Calculated properties

We ran BLYP on TaZrW2C3 (R3m) and found that its mean density of states in a window of roughly ±0.2 eV centred on EF is 0.444 states/eV per atom.

When Pb5STe4 (R-3m, rhombohedral) is calculated with r²SCAN, the cell volume per atom is 33.1 Å³ per atom.

We ran HSE on Mg2AsBiO6 (R3) and found that its cell volume per atom is 11.3 Å³ per atom.

When Mn13Co2 (C2/m) (at 2.5 GPa) is calculated with GGA-PBEsol (remark: doubtful), the longest Co–neighbour distance in the first coordination sphere is 2.448 Å and the ΔV/V0 is -1.124 %.